| Crystal | Space group | lab value | Theory | Formation energy [eV per atom] |
|---|---|---|---|---|
| kagome Bi₅CsTi₃ | - | - | r2SCAN+rVV10 | -0.4 |
| stannite CdCu₂SiTe₄ | - | - | DFT-HSE06 | -0.3 |
| monoclinic AtO₆Si₃ | C2/m, #12 | - | r2SCAN+rVV10 | -2.7 |
| Mg4WO5 | I4/m | - | r2SCAN+U | -2.4 |
| orthorhombic CaO₃V | Pnma, #62 | - | r2SCAN+U | -2.9 |
| monoclinic calcium yttrium carbide (Ca₃Y₂C₁₀) | C2/m, #12 | - | DFT-r2SCAN | -0.2 |
| monoclinic BeMg₇O₄₀Si₁₆ | P2, #3 | - | DFT-r2SCAN | -3.0 |
| orthorhombic IrPS | Pmn2₁, #31 | - | DFT-r2SCAN | -0.8 |
| trigonal GaGe₃O₄Sc₄ | P3m1, #156 | - | DFT-r2SCAN | -2.2 |
| Na3MgBiSe | Cc | - | r2SCAN+rVV10 | -0.8 |
| monoclinic O₈Sn₂TeZn | C2/m, #12 | - | DFT-r2SCAN | -1.6 |
| tetragonal copper beryllium selenide (CuBeSe₂) | P-4m2, #115 | - | DFT-r2SCAN | -0.5 |
| Ba2Al6SnTe12 | P4/n | - | DFT-r2SCAN | -0.9 |
| NaCl-type CaTe | - | formation enthalpy -263.6 kJ/mol, or -1.366 eV/atom (B1, 298.15 K) | DFT-r2SCAN | -1.9 |
| monoclinic Ga₂GeO₅ | P2/m, #10 | - | DFT-r2SCAN | -2.0 |
| orthorhombic lithium iron platinum oxide (LiFePtO₄) | Imma, #74 | - | DFT-r2SCAN | -1.4 |
| hexagonal Ra-Sn compound RaSn₃ | P6₃/mmc, #194 | - | DFT-r2SCAN | -0.4 |
| hexagonal BaLaO₁₃Si₃Y₃ | P6₃, #173 | - | DFT-r2SCAN | -3.5 |
| cubic tin carbide (SnC₂) | Pa-3, #205 | - | DFT-PBEsol | 1.1 |
| WN2H | P3m1 | - | rev-vdW-DF2 | -0.4 |
| Cu4TiTeSe3 | R3m | - | DFT-HSE06 | -0.6 |
| TiNb2V2O6 | Cmcm | - | r2SCAN+U | -2.5 |
| cubic sodium protactinium ruthenium phosphide (NaPaRu₈P₂₄) | Pm-3, #200 | - | DFT-r2SCAN | -0.6 |
| tetragonal Lu₃Sb₂Te₃ | I4/mmm, #139 | - | r2SCAN+rVV10 | -1.2 |
| tetragonal Hf-Nb-Sn compound HfNb₂Sn | P4₂/mmc, #131 | - | DFT-r2SCAN | -0.2 |
| tetragonal Bi₁₂O₂₀Si | I-4, #82 | - | DFT-HSE06 | -1.3 |
| hexagonal rubidium scandium sulfide (RbScS₂) | P6₃/mmc, #194 | - | r2SCAN+rVV10 | -2.0 |
| Mg2ZnO3 | Immm | - | DFT-r2SCAN | -2.5 |
| monoclinic lutetium zirconium niobium oxide (LuZr₂NbO₈) | C2, #5 | - | DFT-r2SCAN | -3.6 |
| tetragonal zirconium palladium antimonide (Zr₄Pd₅Sb₅) | I-4, #82 | - | DFT-r2SCAN | -0.8 |
| monoclinic Ba₄FeO₁₂Os₂Sr | C2/m, #12 | - | r2SCAN+U | -2.4 |
| orthorhombic PtSSi | Pca2₁, #29 | - | DFT-HSE06 | -0.9 |